Calculated properties

Within DFT-r2SCAN, HfTi₃CrC₅ (No. 160) (biaxially strained by -1.5% in the (0001) plane) is found to have a calculated E_g of 0.0 eV.